Simulation summary

Compound & Space group & Functional & Remark & Formation energy [eV/atom] \\
\hline
Ba$_5$MgSr$_4$ & P4/mmm & PET-OMat-S (machine-learned potential) & - & 0.00 \\
Hf$_4$TiZn$_5$ & P4/mmm & GGA-PBEsol & - & -0.21 \\
Cu$_3$Ga$_2$Y & P6$_3$/mmc & GGA-PBEsol & - & -0.36 \\
Ca$_2$SrZn$_2$ & I4/mmm & r²SCAN+SOC & doubtful: it includes the strain energy of another functional's geometry & -0.10 \\
TiNbCN & C2/m & GGA-PBEsol & - & -1.20 \\
HfS$_6$Zr$_3$ & C2/m & r²SCAN+SOC & doubtful: it includes the strain energy of another functional's geometry & -1.87 \\
Mo$_6$Nb$_2$Ti & P$\bar{1}$ & r²SCAN & - & -0.10 \\
AsCd$_4$P$_2$Rb & R$\bar{3}$m & MACE-MPA-0 (machine-learned potential) & - & -0.22 \\
PdAu2Sn4 & C2/m & r²SCAN+SOC & doubtful: it includes the strain energy of another functional's geometry & -0.24 \\
Ti4C3O & Pm-3m & MACE-MPA-0 (machine-learned potential) & - & -1.33 \\
Mg$_7$Sn & I4/mmm & r²SCAN & - & -0.05 \\
RuCoAg2 & P-3m1 & SevenNet-l3i5 (machine-learned potential) & - & 0.38 \\
RbY2TlS4 & P-6m2 & GAM & doubtful: it includes the strain energy of another functional's geometry & -1.41 \\
NaGaO2 & Pna21 & PBEsol+D3 & doubtful: it includes the strain energy of another functional's geometry & -1.99 \\
S$_{10}$Sn$_3$V$_2$ & C2/m & r²SCAN+D3(BJ) & - & -0.75 \\
ClLaSe & Pnma & HSE & - & -2.44 \\